According to hybrid DFT (HSE06), La2MgSiO6 (R-3) has a calculated minimum vertical gap between the valence and conduction bands of 5.61 eV and a calculated energy gap including spin-orbit interaction of 5.41 eV.

According to DFT (r2SCAN), MgAu₂Sn (Pm) has a bare intraband plasma frequency ħω_p of 6.87 eV, a smallest principal Drude plasma energy ħω_p of 6.44 eV, a lowest plasmon energy of 11.19 eV, a localized surface plasmon resonance quality factor −ε_1/ε_2 at 633 nm of 1.0, an absorptance averaged over the solar spectrum in the opaque limit of 22 % and a T_vis of a 10 nm film of 20 %.